DFT results

Task: estimate the r2SCAN+rVV10 result for amorphous In62Al16Ga15Sn7 oxide (remark: a learned potential made the glass).
Answer: specific mass 6.15 g/cm³

Q: What does r2SCAN+rVV10 give for amorphous Hf57Si43 oxynitride with 12% N (remark: a learned potential made the glass)?
A: The harmonic heat capacity at 500 K is 0.422 J/(g K) and the harmonic heat capacity at 600 K is 0.442 J/(g K).

Task: estimate the r²SCAN result for a-Ni61Ta29Si10 (remark: a learned potential made the glass; this method failed its lab check).
Answer: total thermal conductivity κ at 300 K 4.68 W/m-K, κ_el(300 K) 4.11 W/m-K and phonon contribution to the thermal conductivity at 300 K 0.57 W/m-K

Task: estimate the r²SCAN result for the point defect H_O in melt-quenched amorphous Ga40O60 (site-averaged, E_F at the VBM, chemical potentials referenced to molecular H2 and O2) (remark: the same calculation in HSE06 failed its lab check; a learned potential made the glass).
Answer: formation energy in charge state +1 1.64 eV, formation energy in charge state 0 5.26 eV and formation energy in charge state -1 7.49 eV

Q: What does r2SCAN with HSE06's shift give for melt-quenched amorphous 53.2Al2O3-38.7HfO2-8.1Y2O3 (mol%) (remark: a learned potential made the glass)?
A: The theoretical optical band gap (Tauc) is 5.827 eV and the RI at 633 nm is 1.817.

Q: What does r2SCAN+rVV10 give for amorphous Si62H22B16 at 1.981 g/cm³ (remark: a learned potential made the glass)?
A: The glass-limit thermal conductivity at 300 K from Cahill's formula is 1.1 W/m-K, the glass-limit thermal conductivity from Cahill's formula for T ≫ Θ_D is 1.3 W/m-K, the v_L is 6.89 km s⁻¹ and the transverse sound velocity v_t is 4.11 km s⁻¹.

Q: What does r2SCAN+rVV10 give for melt-quenched amorphous Ge25Se55Te20 (remark: a learned potential made the glass)?
A: The ε_s is 11.1.

Q: What does r2SCAN+rVV10 give for amorphous Hf62Al27Zr11 oxide (remark: a learned potential made the glass; this method failed its lab check; its conductivities tend to be low)?
A: The 100 K thermal conductivity by the Allen-Feldman (AF) method is 0.393 W/m-K, the 150 K thermal conductivity by the Allen-Feldman (AF) method is 0.564 W/m-K, the 200 K thermal conductivity by the Allen-Feldman (AF) method is 0.699 W/m-K, the 250 K thermal conductivity by the Allen-Feldman (AF) method is 0.800 W/m-K, the 400 K thermal conductivity by the Allen-Feldman (AF) method is 0.969 W/m-K and the 500 K thermal conductivity by the Allen-Feldman (AF) method is 1.02 W/m-K.